Simulation summary

Formula  System  Method  Remark  Result
amorphous In-Ga-Zn oxide (In:Ga:Zn = 1:3:6)  O atom (bonded to 4 Zn; to 3 Zn without the defect; 3.11 Å from the defect) at an O vacancy holding two H (charge 0; as two H on metals; the missing O was bonded to 1 Ga and 3 Zn; nearest metals Zn at 2.0 Å, Zn at 2.1 Å, Ga at 2.6 Å, Zn at 2.8 Å and Zn at 3.3 Å)  HSE06 on r2SCAN geometries  such values missed their lab check; a learned potential made the glass  ¹⁷O quadrupolar coupling constant C_Q -3.03 MHz
amorphous InGaZnO4 of low density (5.24 g/cm³)  O atom (bonded to 1 In and 2 Ga; 3.43 Å from the defect) at interstitial H (charge -1; as H on metal; nearest metals In at 1.7 Å, Ga at 2.7 Å, Zn at 3.0 Å, Zn at 3.3 Å and Ga at 3.5 Å)  HSE06 on r2SCAN geometries  such values missed their lab check; a learned potential made the glass; usually not the lowest form at this charge  ¹⁷O quadrupolar coupling constant C_Q 6.07 MHz
a-InGaZnO (In:Ga:Zn = 2:1:1)  O atom (bonded to 2 In and 1 Ga at 1.87 to 2.10 Å), defect-free, quenched sample 6  DFT (r2SCAN)  such values missed their lab check; a learned potential made the glass  ¹⁷O quadrupolar coupling constant C_Q 4.75 MHz; asymmetry parameter of the nuclear quadrupole interaction 0.49
amorphous In-Ga-Zn oxide (In:Ga:Zn = 3:1:2)  O atom (bonded to 3 In and 1 Zn; 2.47 Å from the defect) at interstitial H (charge -1; as H on metal; nearest metals Ga at 1.7 Å, In at 1.9 Å, Zn at 2.2 Å, Ga at 3.0 Å and In at 3.4 Å)  HSE06 on r2SCAN geometries  such values missed their lab check; a learned potential made the glass; the structure isn't a minimum in HSE06; usually not the lowest form at this charge  ¹⁷O quadrupolar coupling constant C_Q -1.43 MHz
a-InGaZnO (In:Ga:Zn = 3:2:1)  O atom (bonded to 1 In and 2 Ga; 2.62 Å from the defect) at an O vacancy (charge +2; the missing O was bonded to 3 In and 1 Ga; nearest metals Ga at 2.1 Å, In at 2.3 Å, In at 2.4 Å, In at 2.8 Å and Zn at 2.9 Å)  LAK on r2SCAN geometries  such values missed their lab check; a learned potential made the glass; includes a lasting rearrangement of the glass  ¹⁷O quadrupolar coupling constant C_Q 4.33 MHz
amorphous In-Ga-Zn oxide (In:Ga:Zn = 2:1:2)  O atom (bonded to 2 In, 1 Ga and 1 Zn at 2.01 to 2.26 Å), defect-free, quenched sample 4  LAK on r2SCAN geometries  such values missed their lab check; a learned potential made the glass  ¹⁷O quadrupolar coupling constant C_Q 2.22 MHz
amorphous In-Ga-Zn oxide (In:Ga:Zn = 1:1:4)  O atom (bonded to 1 In and 3 Zn at 1.91 to 2.15 Å), defect-free, quenched sample 1  DFT (r2SCAN)  such values missed their lab check; a learned potential made the glass  ¹⁷O quadrupolar coupling constant C_Q 2.79 MHz; asymmetry parameter of the nuclear quadrupole interaction 0.65
a-In-Zn-O (cation ratio In:Zn = 5:1)  O atom (bonded to 4 In; 2.82 Å from the defect) at interstitial H (charge +1; as a hydroxyl; nearest metals In at 2.5 Å, In at 2.6 Å, In at 2.7 Å, In at 2.9 Å and In at 3.0 Å)  DFT (r2SCAN)  such values missed their lab check; a learned potential made the glass  ¹⁷O quadrupolar coupling constant C_Q 3.56 MHz; asymmetry parameter of the nuclear quadrupole interaction 0.18
a-InGaZnO (In:Ga:Zn = 1:4:1)  O atom (bonded to 1 In and 2 Ga; 3.29 Å from the defect) at an O vacancy holding one H (charge -1; as H on metal; the missing O was bonded to 1 In and 2 Ga; nearest metals Ga at 1.7 Å, In at 1.8 Å, Ga at 2.3 Å, Ga at 3.2 Å and Ga at 3.3 Å)  HSE06 on r2SCAN geometries  such values missed their lab check; a learned potential made the glass; metals trap two of the electrons, and in HSE06 such forms are almost never as stable as charge +1  ¹⁷O quadrupolar coupling constant C_Q 5.22 MHz
a-In-Zn-O (cation ratio In:Zn = 1:1)  O atom (bonded to 3 In; 3.32 Å from the defect) at an O vacancy holding two H (charge 0; as two H on metals; the missing O was bonded to 4 In; nearest metals In at 2.1 Å, In at 2.1 Å, In at 2.3 Å, In at 2.5 Å and In at 3.5 Å)  HSE06 on r2SCAN geometries  such values missed their lab check; a learned potential made the glass; includes a lasting rearrangement of the glass  ¹⁷O quadrupolar coupling constant C_Q 5.35 MHz
a-InGaZnO (In:Ga:Zn = 5:1:3)  O atom (bonded to 1 Ga and 3 Zn at 1.88 to 2.04 Å), defect-free, quenched sample 2  LAK on r2SCAN geometries  such values missed their lab check; a learned potential made the glass  ¹⁷O quadrupolar coupling constant C_Q -1.51 MHz
a-InGaZnO (In:Ga:Zn = 4:2:3)  O atom (bonded to 2 In and 1 Zn; 2.38 Å from the defect) at interstitial H (charge -1; as H on metal; nearest metals In at 1.8 Å, In at 2.2 Å, Zn at 2.4 Å, In at 2.5 Å and In at 3.1 Å)  HSE06 on r2SCAN geometries  such values missed their lab check; a learned potential made the glass; usually not the lowest form at this charge  ¹⁷O quadrupolar coupling constant C_Q 5.52 MHz
a-In-Zn-O (cation ratio In:Zn = 1:2)  O atom (bonded to 1 In and 3 Zn; 2.76 Å from the defect) at an O vacancy holding one H (charge +1; as H on metal; the missing O was bonded to 1 In and 3 Zn; nearest metals Zn at 1.6 Å, Zn at 2.3 Å, In at 2.3 Å, Zn at 2.9 Å and Zn at 3.6 Å)  LAK on r2SCAN geometries  such values missed their lab check; a learned potential made the glass; includes a lasting rearrangement of the glass  ¹⁷O quadrupolar coupling constant C_Q 2.08 MHz
amorphous In-Ga-Zn oxide (In:Ga:Zn = 1:3:2)  O atom (bonded to 3 Ga; 2.62 Å from the defect) at an O vacancy holding one H (charge +1; as H on metal; the missing O was bonded to 3 Ga; nearest metals Ga at 1.7 Å, Ga at 2.0 Å, Ga at 2.2 Å, Ga at 3.5 Å and Ga at 3.5 Å)  HSE06 on r2SCAN geometries  such values missed their lab check; a learned potential made the glass  ¹⁷O quadrupolar coupling constant C_Q 4.91 MHz
amorphous In-Zn oxide (In:Zn = 1:5)  O atom (bonded to 1 In and 3 Zn; 2.79 Å from the defect) at an O vacancy holding one H (charge +1; as H on metal; the missing O was bonded to 1 In and 3 Zn; nearest metals Zn at 1.9 Å, Zn at 2.0 Å, In at 2.4 Å, Zn at 2.8 Å and Zn at 3.1 Å)  DFT (r2SCAN)  such values missed their lab check; a learned potential made the glass  ¹⁷O quadrupolar coupling constant C_Q 3.12 MHz; asymmetry parameter of the nuclear quadrupole interaction 0.79